We ran r2SCAN on α-Ti3SiC2 and found that its Allen–Dynes logarithmic average frequency is 29.5 meV, its r2SCAN London penetration depth λL in the clean limit is 54 nm, its clean-limit coherence length (r2SCAN) is 1210 nm and its r2SCAN product λ⟨ω²⟩ of EPC constant and mean square phonon frequency is 626 meV².
We ran r2SCAN+U on Mo2O3 in R-3c and found that its theoretical energy gap including spin-orbit interaction is 3.38 eV.
We ran r2SCAN on BN in F-43m (carriers: holes, per-atom: 0.05) and found that its r2SCAN superconducting transition temperature at a doping of 0.05 holes per atom is 5.7 K, its superconducting critical temperature Tc at a hole doping of 0.05 per atom (anisotropic theory, r2SCAN) is 5.7 K, its λ (r2SCAN, 0.05 holes/atom) is 0.42 and its r2SCAN logarithmically averaged phonon energy ħω_log at a doping of 0.05 holes per atom is 98.6 meV.
When Sr2ZnSb2 in Pm is calculated with r2SCAN+rVV10, the V/N is 31.0 Å³ per atom.
When ordered SnTe0.5S0.5 in Pmn2_1 is calculated with HSE06, the magnetic moment is 0.00 μB/atom.
When CdIn2GeN4 in Pmn2_1 (temperature: 300) is calculated with Boltzmann equation in PET-MAD, on a structure that the potential relaxed and DFT didn't, the off-diagonal share of the lattice thermal conductivity at 300 K in an MLIP-based BTE calculation is 0.37 %, the four-phonon scattering rate normalized to the total rate for heat-carrying phonons at 300 K (BTE with MLP force constants) is 6.3 %, the phonon MFP at 50% of cumulative κL at 300 K from the Boltzmann transport equation with an MLIP is 264.8 nm, the phonon thermal conductivity along a at 300 K from the BTE with MLIP force constants is 31.40 W/m·K, the phononic thermal conductivity κph parallel to the crystallographic b axis at 300 K from the BTE with a machine learning potential (MLP) is 25.20 W/m·K and the κph ∥ c (300 K, BTE, ML potential) is 30.00 W/m·K.
When NiSnO3 in R-3 (temperature: 300) is calculated with Boltzmann equation in r2SCAN+rVV10, the mean relative spectral width of the phonon modes at 300 K from Boltzmann transport theory at the r²SCAN level is 1.30 % and the ratio of coherence conductivity κc to total lattice thermal conductivity κL at 300 K (BTE with the r2SCAN functional) is 2.00 %.
We ran harmonic phonons in HSE06 (as a correction to r2SCAN's) on MgPa2O6 in C2/c (element: Mg) and found that its wavenumber of the lowest-lying q = 0 optical phonon at the HSE06 level (negative for an unstable mode) is 78 cm^-1, its HSE06 highest zone-center phonon frequency without the non-analytical correction is 708 cm^-1, its phonon ω_min over cell-doubling q (HSE06, < 0 if imaginary) is -18 cm^-1, its frequency of the most unstable phonon mode in HSE06 (negative, or 0 if all modes are stable) is -18 cm^-1 and its upper limit of the phonon spectrum calculated with HSE06 is 727 cm^-1.